[PBEsol] orthorhombic HfNbGe2 (hafnium niobium germanide) (space group Imm2): E_f = -0.26 eV/atom
[optB86b-vdW] tetragonal RbNaIn2Si2 (rubidium sodium indium silicide) (space group P4mm): E_f = 0.04 eV/atom